Task: estimate the r2SCAN ΔSCF on r2SCAN+rVV10 geometries result for an O atom (in a molecule with no bond to the surface; bonded to C; accepting 3 H bonds from O) of intact adsorbed hexafluoroacetylacetone (enol) on hydroxylated (0001) surface of α-Al2O3 with a bridging OH density of 15.3 nm⁻² (adsorbed at an areal density of 0.73/nm²) (remark: its lab check passed, but had no case like this; at best metastable, as a reacted form is lower).
Answer: initial-state part of the O 1s shift (relative to the substrate's own line) 3.40 eV

Task: estimate the r2SCAN ΔSCF on r2SCAN+rVV10 geometries result for an O atom (bonded to O and Si of the surface) of reacted atomic O (turned into HO2 (with OH from the slab, on Si)) on hydroxylated α-quartz SiO2(0001) (9.7 geminal OH/nm²) (adsorbed at an areal density of 0.70/nm²) (remark: not checked against measurements; other products may be lower).
Answer: initial-state part of the O 1s shift (relative to O bonded to 2 H in gaseous H2O) 1.90 eV

Q: What does r2SCAN ΔSCF on r2SCAN+rVV10 geometries give for an O atom (in a molecule with no bond to the surface; bonded to C; accepting an H bond from O) of intact adsorbed HCOOH on Si(100)(2×1) with 0.5 ML OH and 0.5 ML H paired on each dimer, with OH confined to one side of the row (adsorbed at an areal density of 0.85/nm²) (remark: not checked against measurements; at best metastable, as a reacted form is lower)?
A: The initial-state part of the O 1s shift (relative to O bonded to C in gaseous HCOOH) is 0.04 eV.